Si_2O≡Si dangling bond near the Si(001)/HfO2 interface, 0.4 Å into the Si from interface 1, the upper (001) face of Si against HfO2, total charge 0, reaction: Si-H + H2O → Si-OH + H2; RPBE (remark: one path at one site in one model; more than one step, with one saddle converged; the reactants have a lower arrangement; the start differs between HSE06 and r2SCAN; not checked against measurements); energy barrier from the initial state to the transition state 1.14 eV
silicon dangling bond with two N neighbors and one O neighbor, near the interface between Si(001) and Si4O5N2, 4.1 Å into the amorphous Si4O5N2 from interface 1, total charge 0, reaction: Si-H + HCl → Si-Cl + H2; HSE06 hybrid DFT (remark: one path at one site in one model; not checked against measurements); energy barrier from the initial state to the transition state 0.68 eV; reverse barrier 0.65 eV; reaction energy ΔEr (EFS − EIS) 0.02 eV
regular Si–O bond near the SiO2/4H-SiC interface on the polar faces, model 4, 1.4 Å into the amorphous SiO2 from interface 1, the Si face, (0001), of 4H-SiC against SiO2, total charge 0, reaction: Si-O + H2 → Si-H + H-O; HSE06 hybrid DFT (remark: one path at one site in one model; not checked against measurements); energy barrier from the initial state to the transition state 2.32 eV; reverse barrier 0.94 eV; reaction energy ΔEr (EFS − EIS) 1.38 eV
a Si dangling bond (backed by three Si) near the interface of SiO2 on Si(001), 0.7 Å into the Si from interface 2, total charge -1, reaction: Si-H + H in a bond of the channel → bare Si + H2; HSE06 hybrid DFT (remark: one path at one site in one model; the bonds that change differ from those named; this method missed its lab check); energy barrier from the initial state to the transition state 0.84 eV; reverse barrier 0.99 eV; reaction energy ΔEr (EFS − EIS) -0.15 eV